orthorhombic TiRu3P2 (Pmc21), neutral Ru monovacancy (site 2 of 3), pure-element reservoirs, 24-atom supercell by vdW-DF3-opt1 (remark: doubtful: it includes the strain energy of another functional's geometry) => formation energy 1.98 eV